Calculated properties

According to mBEEF, GeSiC [I4$_1$md] has an electronic density of states near the Fermi level (within about 0.4 eV) of 0.103 states/eV per atom.
According to vdW-DF-cx, Ir8AgPtCu2 [Imm2] has an electronic density of states near the Fermi level (within about 0.4 eV) of 1.233 states/eV per atom and an Ir$_4$AgCu–Ir$_4$PtCu mixing energy (Amm2 endmembers as reference) of -0.562 meV per atom.
According to PBEsol, MnFe$_3$PdNi [Pm] (remark: doubtful) has an electronic density of states near the Fermi level (within about 0.4 eV) of 1.039 states/eV per atom and a spin polarization around the Fermi energy of -10.30 %.
At the HSE06 level, Pt$_2$Si [I4/mmm] shows an electronic density of states near the Fermi level (within about 0.4 eV) of 0.214 states/eV per atom.
According to PBEsol, Fe4P2O11 [P-1] (remark: not the ground state) has an electronic density of states near the Fermi level (within about 0.4 eV) of 0.490 states/eV per atom, a spin polarization around the Fermi energy of -51.80 % and a highest spin magnetic moment among all atomic sites of 3.976 Bohr magnetons.
At the PBEsol level, a Pt-for-Cr substitution in CrIr$_3$ [Pm-3m] (25% Pt-doped) shows an electronic density of states near the Fermi level (within about 0.4 eV) of 0.882 states/eV per atom, a spin polarization around the Fermi energy of 10.98 %, a total spin magnetic moment of the cell of 2.303 Bohr magnetons and a highest spin magnetic moment among all atomic sites of 1.137 Bohr magnetons.
At the MGGAC level, a neutral Te-on-Se antisite in Nb4GaTe6Se2 [Imm2] (26-atom cell) (remark: doubtful: the average over energy may be far from the value at the Fermi level itself, and can even change the other way) shows an electronic density of states near the Fermi level (within about 0.4 eV) of 0.426 states/eV per atom.
According to HSE06, a Li-for-Ag substitution in CaMgAgGa [F-43m] (substitution level 1/8) has an electronic density of states near the Fermi level (within about 0.4 eV) of 0.383 states/eV per atom.
At the PBEsol level, a Mg-for-Si substitution in Co$_3$Si [P6$_3$/mmc] (substitution level 1/6) (remark: doubtful: the cells may be in different spin or electronic states, so their differences needn't come from the stated change) shows an electronic density of states near the Fermi level (within about 0.4 eV) of 1.336 states/eV per atom.
At the r2SCAN+SOC level, an Ag-for-In substitution (11-fold site) in CaPtIn$_5$ [P4/mmm] (substitution level 1/20) shows an electronic density of states near the Fermi level (within about 0.4 eV) of 0.313 states/eV per atom.
According to rVV10, a neutral In vacancy in NbV4In [F-43m] (24-atom cell) (remark: doubtful: the average over energy may be far from the value at the Fermi level itself, and can even change the other way) has an electronic density of states near the Fermi level (within about 0.4 eV) of 1.337 states/eV per atom.
At the r2SCAN level, Nb$_4$W$_3$C$_3$N$_4$ [P3m1] shows an electronic density of states near the Fermi level (within about 0.4 eV) of 0.182 states/eV per atom.
At the HSE06 level, a vanadium-for-Ti substitution (site 2 of 2) in Ti$_3$SnC [C2/m] (substitution level 1/18) shows an electronic density of states near the Fermi level (within about 0.4 eV) of 0.539 states/eV per atom.
According to PBEsol, Ag$_8$Ga$_3$ [C2/m] has an electronic density of states near the Fermi level (within about 0.4 eV) of 0.282 states/eV per atom.
According to PBEsol, a Hf-for-Ti substitution in ZrTiMoCu [F-43m] (substitution level 1/8) has an electronic density of states near the Fermi level (within about 0.4 eV) of 0.763 states/eV per atom.
At the HSE06+D3(BJ) level, a Ga-for-Sn substitution in SnPtS$_2$Te$_2$ [P3m1] (25% Ga-doped) shows an electronic density of states near the Fermi level (within about 0.4 eV) of 0.152 states/eV per atom.
According to HISS+SOC, Zr$_6$Al$_2$P [P-62m] has an electronic density of states near the Fermi level (within about 0.4 eV) of 0.582 states/eV per atom.
At the r2SCAN+SOC level, Ca substituting for Ta in C15 TaV2 [Fd-3m] (1 in 8) shows an electronic density of states near the Fermi level (within about 0.4 eV) of 1.268 states/eV per atom.
At the BEEF-vdW level, cubic Ti$_2$C shows an electronic density of states near the Fermi level (within about 0.4 eV) of 0.553 states/eV per atom.
At the r2SCAN level, Cu3Ga [Pm-3m] shows an electronic density of states near the Fermi level (within about 0.4 eV) of 0.285 states/eV per atom.
At the rVV10 level, a neutral missing Nb atom in NbW$_3$S$_6$Se$_2$ [P3m1] (cell size N$_{atoms}$ = 48) shows an electronic density of states near the Fermi level (within about 0.4 eV) of 0.165 states/eV per atom.
According to LDA, Zr$_3$RuRh$_2$ [P-3m1] has an electronic density of states near the Fermi level (within about 0.4 eV) of 0.879 states/eV per atom.
According to mBEEF, Ta$_2$WMoS$_8$ [Imm2] has an electronic density of states near the Fermi level (within about 0.4 eV) of 0.341 states/eV per atom.
According to r2SCAN, a neutral Al vacancy (site 1 of 2) in Nb12Al3Sn [Pmmm] (32-atom cell) has an electronic density of states near the Fermi level (within about 0.4 eV) of 1.122 states/eV per atom.
According to r2SCAN+D3(BJ), a Sb-for-Sn substitution (next to 6 S) in NbSnS$_3$Se [P3m1] (substitution level 1/6) has an electronic density of states near the Fermi level (within about 0.4 eV) of 0.394 states/eV per atom.
At the r2SCAN level, Zr$_2$Nb$_2$BiSb [Cmcm] shows an electronic density of states near the Fermi level (within about 0.4 eV) of 0.512 states/eV per atom, a Voigt–Reuss–Hill shear modulus of 36.91 GPa, a Young's modulus (Voigt–Reuss–Hill average) of 100.7 GPa, a ZrNbSb–ZrNbBi mixing energy (I4/mmm endmembers as reference) of 6.35 meV per atom, a Poisson's ratio ν$_H$ in the Hill approximation of 0.364 and a longitudinal sound velocity v$_l$ (polycrystalline) of 4.411 km s⁻¹.
At the PBEsol level, an As-for-Al substitution in NiAs-type AlP (substitution level 1/18) shows an electronic density of states near the Fermi level (within about 0.4 eV) of 0.187 states/eV per atom.
At the r2SCAN level, neutral iridium on the aluminum site (IrAl) (8-fold site) in rhombohedral intermetallic Ru2IrNiAl4 [R-3m, No. 166] (periodic cell with 32 atoms) shows an electronic density of states near the Fermi level (within about 0.4 eV) of 0.319 states/eV per atom.
According to rev-vdW-DF2, PdAl2 [Pnma] has an electronic density of states near the Fermi level (within about 0.4 eV) of 0.245 states/eV per atom.
According to PBEsol, a neutral Zn vacancy in CaLa2Zn [P4mm] (32-atom cell) has an electronic density of states near the Fermi level (within about 0.4 eV) of 1.173 states/eV per atom.
At the HSE12s level, a Cr-for-Si substitution (9-fold site) in Nb$_5$Si$_3$ [Fmmm] (substitution level 1/12) shows an electronic density of states near the Fermi level (within about 0.4 eV) of 0.316 states/eV per atom.
At the LDA level, ZrSi2 [C2/c] shows an electronic density of states near the Fermi level (within about 0.4 eV) of 0.280 states/eV per atom.